DFT results

compound  space group  system  theory  remark  result
orthorhombic AuCuSn2  Pmma, #51  -  PBE  -  density of states within about 0.2 eV of the Fermi level 0.364 states/eV per atom
orthorhombic Ga4PAs3  Amm2, #38  (001) biaxial strain, ε = +1.5%  r²SCAN  -  longest distance from P to its first shell of neighbours 2.417 Å; strain normal to the (001) plane -1.290 %
FeCoNi2B4  Pmm2  -  PBEsol  doubtful: it includes the strain energy of another functional's geometry  energy of formation -0.36 eV/atom
CoRu  Pmm2  -  PBEsol  -  volume 11.8 Å³/atom